Simulation summary

gallium(III) nitride (GaN), complex formed by the N self-interstitial and Mn at the Ga position, charge -1, spin 2, about Cs symmetry, nucleus: Ga with 4 N at 1.92 to 1.96 Å, 3.19 Å from the atom with the most spin, mean of 2 alike by DFT-HSE06 -> CQ(⁶⁹Ga) -13.6 MHz, ηQ 0.22, spin-up minus spin-down electron count in the atom's Voronoi cell 0.007 electrons, s contribution to the site's PAW-sphere spin magnetisation 0.002 electrons, atomic p spin population ρp (PAW sphere) 0.003 electrons, d-projected spin magnetization within the atom's PAW sphere 0.002 electrons